First-principles data

Compound, System, Method, Remark, Zn···O separation of the attacked centre and the leaving atom [Å], Zn–O distance (attacked atom to the molecule's O) [Å], Distance of the transferred hydrogen atom from the molecule's oxygen atom [Å], Distance between the leaving-group oxygen and the transferring hydrogen [Å]
amorphous InGaZnO4, "reaction Zn-O + H2O → Zn-OH + H-O of one molecule with one Zn-O bond, at one 1.89 Å bond picked as typical, with the attacked Zn bonded to 4 O, and the leaving O to 2 Ga and 1 Zn at angles of 114° and 128° to the bond, with the molecule beside it, before it reacts", r2SCAN+rVV10, a learned potential made the glass; other bonds change too, 1.89, 3.37, 1.01, 1.46